Calculated properties

At the BLYP level, Au2HfSc2 (space group P-3m1, trigonal) shows a formation energy of -0.47 eV/atom.
At the HSE06 hybrid DFT level, ZrHf5C2 (space group C2/m, monoclinic) shows a formation energy of -0.48 eV/atom.
At the GGA-PBEsol level, LaPdSn (space group P-62m) shows a formation energy of -0.97 eV/atom.
At the SevenNet-l3i5 (machine-learned potential) level, Pt4MoW (space group P4/mmm, tetragonal) shows a formation energy of -0.24 eV/atom.
At the GGA-PBEsol level, CaRhSn (space group P4/nmm) shows a formation energy of -0.69 eV/atom.
At the DFT-LDA level, Bi3Al3Cd2ZnSe3 (space group Cm, monoclinic) (remark: doubtful: it includes the strain energy of another functional's geometry) shows a formation energy of -0.24 eV/atom.
According to PBEsol+D3, CdNa2O2 (space group I4/mmm, tetragonal) has a formation energy of -1.33 eV/atom.
At the r2SCAN meta-GGA level, SnPb2BaTe4 (space group P4/mmm, tetragonal) shows a formation energy of -0.80 eV/atom.
According to HSE06 hybrid DFT, WNi3Ga2 (space group P4/mmm) (remark: doubtful: it includes the strain energy of another functional's geometry) has a formation energy of -0.21 eV/atom.
According to r2SCAN meta-GGA, In4CdMgO8 (space group F-43m, cubic) has a formation energy of -1.90 eV/atom.
According to DFT-LDA, PtTiSSe3 (space group P3m1, trigonal) (remark: doubtful: it includes the strain energy of another functional's geometry) has a formation energy of -0.80 eV/atom.
At the r2SCAN+D3(BJ)-ATM level, BeZn4S3Te2 (space group R3m) shows a formation energy of -0.72 eV/atom.